nickeline (NiAs): theory against experiment

Lattice constant c
- calculated, DFT-r2SCAN: 5.009 Å
- calculated, DFT-PBE: 5.047 Å
- calculated, DFT-PBEsol: 4.946 Å
- experiment: 5.034 Å (niccolite, 298 K, X-ray diffraction)
- experiment: 5 Å (NiAs type)

Band gap
- calculated, MS2: 0.00 eV
- calculated, DFT-PBEsol: 0.00 eV
- calculated, DFT-r2SCAN: 0.00 eV
- calculated, WC: 0.00 eV
- calculated, DFT-HSE06: 0.00 eV
- calculated, vdW-DF2: 0.00 eV
- calculated, WC+SOC: 0.00 eV
- calculated, LDA (VWN): 0.00 eV
- calculated, DFT (LDA): 0.00 eV
- calculated, RPBE+SOC: 0.00 eV
- calculated, DFT-PBE: 0.00 eV
- calculated, rSCAN: 0.00 eV
- calculated, optB88-vdW: 0.00 eV
- calculated, r²SCAN+rVV10: 0.00 eV
- experiment: 0 eV (niccolite, metallic, no gap)